Computed values

compound	space group	system	theory	heat of solution of Br on C's site [eV]	heat of solution of Br on C's site at saturation [eV]	change of volume by one atom of Br on C's site [Å³]
Nb2TiC2	C2/c, monoclinic	isolated Br impurity	DFT-r2SCAN	3.29	5.03	11.7